Calculated properties

According to DFT (PBEsol), an indium-on-zinc substitution (8-fold site) in Ca3Zn4 (C2/m, #12) (substitution level 1/20) has a substitution energy E_sub of -0.45 eV. At the DFT (PBEsol) level, a silicon-on-aluminum substitution in Sc5In2Al (Fmmm, #69) (substitution level 1/4) (remark: doubtful: it relaxed to a cell whose proportions differ from the given one's by over 8%) shows an electronic density of states near the Fermi level (within about 0.4 eV) of 1.192 states/eV per atom. According to PET-MAD-S 1.6 (machine-learned potential), ordered LaHf0.5Zr0.5Pt (Ibam, #72) has a Voigt–Reuss–Hill shear modulus of 21.86 GPa, a polycrystalline Young's modulus (Hill) of 60.25 GPa, a νH of 0.378, a longitudinal wave velocity of the polycrystalline aggregate of 3.313 km/s, a transverse sound velocity vt of the polycrystalline aggregate of 1.467 km/s and a θD from the mean sound velocity of 167.4 K. According to hybrid DFT (HSE06), Cu11Al (P-62m, #189) (remark: doubtful) has an electronic density of states near the Fermi level (within about 0.4 eV) of 0.190 states/eV per atom. According to DFT (PBEsol), Nb4CoRu3Al2 (C2, #5) has an electronic density of states near the Fermi level (within about 0.4 eV) of 0.895 states/eV per atom and a frequency of the highest optical mode at Γ in the computed cell of 399.3 cm^-1. At the DFT (PBEsol) level, a hafnium-on-zirconium substitution in zirconium monosulfide (ZrS) (P4/nmm, #129) (substitution level 1/16) shows a substitution energy E_sub of 0.46 eV. At the DFT-LDA level, Ti substituting for Hf in HfS3 (P21/m) (1 in 8) shows a calculated widest band gap in the vicinity of the Fermi level of 0.740 eV and a calculated HOMO-LUMO gap of 0.740 eV. In the lab, undoped HfS3 (ZrSe3 type, P21/m) shows an optical gap of 2.8 eV (optical absorption). At the hybrid DFT (HSE06) level, CsAgO (I4/mmm, #139) shows a bulk elastic modulus of 23 GPa. According to r2SCAN+SOC, BaPt2GeBi (P21/m) has an electronic density of states near the Fermi level (within about 0.2 eV) of 0.331 states/eV per atom. At the DFT (r2SCAN) level, a germanium-on-silicon substitution (site 3 of 3) in NbSi7C8 (P-4m2, #115) (substitution level 1/14) shows an electronic density of states near the Fermi level (within about 0.4 eV) of 0.263 states/eV per atom. According to r2SCAN+rVV10, a niobium-on-vanadium substitution (site 2 of 3) in V3RuNi3Si5 (R3m, #160) (substitution level 1/9) has an electronic density of states near the Fermi level (within about 0.4 eV) of 0.454 states/eV per atom, a spin polarisation near the Fermi level of 3.48 %, a cell spin magnetic moment of 6.035 Bohr magnetons and a largest atomic spin magnetic moment of 0.990 Bohr magnetons. According to B1WC, Fr2ZnSe2 (Ibam, #72) has a calculated widest band gap in the vicinity of the Fermi level of 2.611 eV and a calculated HOMO-LUMO gap of 2.611 eV. At the hybrid DFT (HSE06) level, a (010) film of HfAuN (about 10 Å thick (on the ordered crystal's own axes), with Ag for the outermost Au) shows an electron work function of 3.44 eV. At the optB88-vdW level, HfRe3S4Te4 (R3m) shows an electronic density of states near the Fermi level (within about 0.4 eV) of 0.467 states/eV per atom. According to DFT (PBEsol), neutral interstitial fluorine in SrCoAsO6 (P312, #149) (vs. pure elements, 27 atoms/cell) has a formation enthalpy of -0.93 eV. According to MACE-MPA-0 (machine-learned potential), a neutral oxygen-site vacancy in beryllia (BeO) (Pm-3n, #223) (O-rich limit, 48-atom supercell) has a formation enthalpy of 7.96 eV.